DFT results

Ir$_{2}$NiCuAl$_{4}$ intermetallic [Cmmm, orthorhombic] | DFT (PBEsol) | density of states within about 0.2 eV of the Fermi level: 0.295 states/eV per atom | shear modulus (Hill average): 91.61 GPa | Young's modulus (Hill average): 237.5 GPa | Poisson's ratio (Hill average): 0.296 | longitudinal speed of sound in a polycrystal: 5.643 km/s | transverse speed of sound in a polycrystal: 3.037 km/s
titanium monoarsenide [P6$_{3}$/mmc, hexagonal] | r2SCAN meta-GGA | density of states within about 0.2 eV of the Fermi level: 0.460 states/eV per atom